| Formula | Symmetry | experimental value | Method | Remark | Result |
|---|---|---|---|---|---|
| WCo2Al3 | P4/mmm | - | PET-OMAD-S (machine-learned potential) | - | Voigt–Reuss–Hill shear modulus 91.44 GPa; polycrystalline Young's modulus (Hill) 235.9 GPa; C11 319.7 GPa; C12 109.8 GPa; C13 158.7 GPa; C33 207.3 GPa |
| SiCO4 | P1 | - | DFT (r2SCAN) | - | Voigt–Reuss–Hill shear modulus 41.65 GPa; polycrystalline Young's modulus (Hill) 105.1 GPa; highest zone-center phonon frequency of the computed cell 1247 cm⁻¹; enthalpy of mixing ΔH_mix from the P1 end members SiO2 and CO2 30.84 meV atom⁻¹; Hill-averaged Poisson ratio 0.262; polycrystalline longitudinal sound velocity 7.277 km s⁻¹ |
| CdMnTe2 | Pmm2 | - | DFT-PBEsol | not the ground state | Voigt–Reuss–Hill shear modulus 12.16 GPa; polycrystalline Young's modulus (Hill) 33.24 GPa; maximum local spin moment 4.411 Bohr magnetons; Hill-averaged Poisson ratio 0.367; polycrystalline longitudinal sound velocity 3.259 km s⁻¹; polycrystalline transverse sound velocity 1.494 km s⁻¹ |
| V2MoSi | P4_2/mmc | - | PET-OMAD-S (machine-learned potential) | - | Voigt–Reuss–Hill shear modulus 120.8 GPa; polycrystalline Young's modulus (Hill) 304.0 GPa; C11 383.2 GPa; C12 119.0 GPa; C13 118.5 GPa; C33 409.6 GPa |
| LiGaS2 | P-4m2 | - | DFT-PBEsol | - | Voigt–Reuss–Hill shear modulus 21.77 GPa; polycrystalline Young's modulus (Hill) 57.15 GPa; C11 113.0 GPa; C12 15.09 GPa; C13 34.76 GPa |
| AgGaGeSe4 | I-4 | - | PET-OMat-S (machine-learned potential) | - | Voigt–Reuss–Hill shear modulus 17.09 GPa; polycrystalline Young's modulus (Hill) 43.01 GPa; C11 43.43 GPa; C12 19.04 GPa; C13 24.40 GPa; C33 45.73 GPa |
| SrCa2NSb | P4/mmm | - | PET-OMAD-S+D3(BJ) (machine-learned potential) | - | Voigt–Reuss–Hill shear modulus 53.18 GPa; polycrystalline Young's modulus (Hill) 123.7 GPa; C11 136.9 GPa; C12 31.73 GPa; C13 19.84 GPa; C33 135.3 GPa |
| MgLaPd2Al | I-4m2 | - | MACE-MPA-0 (machine-learned potential) | - | Voigt–Reuss–Hill shear modulus 20.18 GPa; polycrystalline Young's modulus (Hill) 55.32 GPa; C11 89.49 GPa; C12 59.40 GPa; C13 62.44 GPa; C33 96.94 GPa |
| marshite (CuI) | - | C11 45.1 GPa (sphalerite), C12 30.7 GPa (sphalerite), C44 18.2 GPa (sphalerite) | PET-OMAD-S (machine-learned potential) | - | Voigt–Reuss–Hill shear modulus 15.21 GPa; polycrystalline Young's modulus (Hill) 41.33 GPa; C11 60.06 GPa; C12 43.18 GPa; C44 22.54 GPa; Hill-averaged Poisson ratio 0.359 |
| W2InSi3 | P4mm | - | PET-OMat-S (machine-learned potential) | - | Voigt–Reuss–Hill shear modulus 109.0 GPa; polycrystalline Young's modulus (Hill) 265.2 GPa; C11 286.1 GPa; C12 142.3 GPa; C13 82.91 GPa; C33 236.9 GPa |
| Au4In7Cu | P-43m | - | PET-OMAD-S (machine-learned potential) | - | Voigt–Reuss–Hill shear modulus 9.88 GPa; polycrystalline Young's modulus (Hill) 28.35 GPa; C11 88.51 GPa; C12 64.53 GPa; C44 8.68 GPa; Hill-averaged Poisson ratio 0.435 |
| SrCuSn3 | I4mm | - | MACE-MPA-0 (machine-learned potential) | - | Voigt–Reuss–Hill shear modulus 11.08 GPa; polycrystalline Young's modulus (Hill) 30.88 GPa; C11 57.78 GPa; C12 44.14 GPa; C13 41.83 GPa; C33 66.63 GPa |
| Ba2Nb2Se2OF2 | I4/mmm | - | DFT-PBEsol | - | Voigt–Reuss–Hill shear modulus 43.58 GPa; polycrystalline Young's modulus (Hill) 111.5 GPa; C11 212.1 GPa; C12 61.88 GPa; C13 46.13 GPa; C33 92.75 GPa |
| Ti2WNi | Fm-3m | - | MACE-MPA-0 (machine-learned potential) | - | Voigt–Reuss–Hill shear modulus 60.58 GPa; polycrystalline Young's modulus (Hill) 163.2 GPa; C11 261.7 GPa; C12 135.5 GPa; C44 58.97 GPa; Hill-averaged Poisson ratio 0.347 |
| AlB2N3 | Imm2 | - | DFT (r2SCAN) | - | Voigt–Reuss–Hill shear modulus 228.7 GPa; polycrystalline Young's modulus (Hill) 549.9 GPa; Hill-averaged Poisson ratio 0.202; empirical-model Hv 34.53 GPa; polycrystalline longitudinal sound velocity 13.32 km s⁻¹ |
| Ag2HgSnSTe3 | Cm | - | PET-OMat-S (machine-learned potential) | - | Voigt–Reuss–Hill shear modulus 12.80 GPa; polycrystalline Young's modulus (Hill) 34.41 GPa; Hill-averaged Poisson ratio 0.344; polycrystalline longitudinal sound velocity 2.969 km s⁻¹; polycrystalline transverse sound velocity 1.449 km s⁻¹; Debye temperature from elastic wave velocities 152.1 K |